Computed values

We ran ωB97M-V//r2SCAN+rVV10 on the reaction Y-O-H* + HfCl4 → Y-O-HfCl3* + HCl (next cycle's ligand exchange; following O-H* + YCp3 → O-Y(C5H5)2* + CpH and then O-Y(C5H5)2* + H2O → O-Y(C5H5)(OH)* + CpH and then O-Y(C5H5)(OH)* + H2O → O-Y(OH)2* + CpH; the grafted Y is bonded to three O and one OH of the surface) on alpha-cristobalite SiO$_2$ (101) surface, single silanol coverage 4.9 /nm² (1.63 nm² surface cell) (remark: not checked against measurements; a surface group had already gained or lost an atom, unlike in the equation; the starting fragment isn't quite the equation's) and found that its pre-reaction adsorption energy, negative when bound is -2.72 eV, its E$_{rxn}$ (separated products vs. separated reactants) is -0.70 eV, its reaction energy at the most stable site found, from separated reactants to separated products is -0.80 eV, its ΔE$_{rxn}$ from the separated reactants to the adsorbed products, prior to desorption is -1.23 eV and its product desorption energy is 0.53 eV.
When the reaction Si-H* + MoO2Cl2 → Si-MoO2Cl* + HCl (ligand exchange on a hydrogen-ended surface) on Si(111) surface with every top-layer Si atom singly H-terminated (1.15 nm² surface cell) is calculated with rev-vdW-DF2//r2SCAN+rVV10 (remark: not checked against measurements), the pre-reaction adsorption energy, negative when bound is -0.29 eV, the E$_{rxn}$ (separated products vs. separated reactants) is 0.64 eV, the ΔE$_{rxn}$ from the separated reactants to the adsorbed products, prior to desorption is 0.41 eV and the product desorption energy is 0.23 eV.